Calculated properties

Si(111) with chlorine termination, reaction GeCl2(g) + Cl* → GeCl3* (insertion in a surface bond) at a surface Si atom, 1.15 nm² cell by transition-state theory on HSE06-D3(BJ)//r2SCAN+rVV10 with a CCSD(T) cluster correction (remark: not checked against measurements) -> log10 of the rate constant of crossing the barrier in s⁻¹ (from the adsorbed state, 800 °C) 3.2, log10 of the rate constant of crossing the barrier in s⁻¹ (from the adsorbed state, 1000 °C) 4.5
hydroxylated α-cristobalite SiO$_{2}$(101) with 4.9 single silanols per nm², reaction O-H* + HfBr4 → O-HfBr3* + HBr (first ligand exchange), 1.63 nm² cell by transition-state theory on ωB97M-V//r2SCAN+rVV10 (remark: r2SCAN+rVV10 missed its lab check on barriers; a lower path may exist) -> log10 of the rate constant of crossing the barrier in s⁻¹ (from the adsorbed state, 400 °C) 7.3